DFT results

La2Ag2ZnHgGa4 (space group C222) by LDA (remark: doubtful: it includes the strain energy of another functional's geometry) → formation energy referenced to the I4̄m2 phases of LaAgZnGa₂ and LaAgHgGa₂ -3.164 meV atom⁻¹